[DFT (PBEsol)] amorphous Ta45Ti30N25, melt-quenched (remark: a learned potential made the glass): minimum N–N nearest-neighbour separation = 2.47 angstrom, shortest d(N–Ti) = 1.93 angstrom, shortest d(N–Ta) = 1.98 angstrom, minimum Ti–Ti nearest-neighbour separation = 2.55 angstrom, shortest d(Ti–Ta) = 2.39 angstrom, minimum Ta–Ta nearest-neighbour separation = 2.57 angstrom
[DFT (PBEsol)] Ta₅₄Si₃₆N₁₀ in the amorphous state, melt-quench model (remark: a learned potential made the glass): minimum N–N nearest-neighbour separation = 2.44 angstrom, shortest d(N–Si) = 1.82 angstrom, shortest d(N–Ta) = 2.00 angstrom, minimum Si–Si nearest-neighbour separation = 2.27 angstrom, shortest d(Si–Ta) = 2.41 angstrom, minimum Ta–Ta nearest-neighbour separation = 2.64 angstrom